DFT results

LAK on r²SCAN geometries run on amorphous InGaZnO4 (cooled at 270 K/ps), O atom (neighbours Ga at 1.88 Å (which has 3 O), Zn at 2.05 Å (5 O), Zn at 2.10 Å (4 O), In at 2.17 Å (6 O); 2.9 Å from the defect) at an O vacancy (charge +1; the missing O was bonded to 1 In, 1 Ga and 2 Zn; nearest metals Ga at 1.6 Å, Zn at 2.1 Å, In at 2.3 Å, Zn at 2.7 Å and Ga at 3.4 Å) (remark: a learned potential made the glass; the structure isn't a minimum in HSE06; this form is never the stable one in HSE06) finished: net s spin on the atom (in its PAW sphere) = 0.004 electrons, net p spin on the atom (in its PAW sphere) = 0.064 electrons